Computed values

PBEsol run on GaAlS3 (Cc), -0.75% biaxial strain in the (001) plane finished: elastic strain energy = 0.661 meV per atom, average in-plane stress (σxx + σyy)/2 (tensile > 0) = -0.544 GPa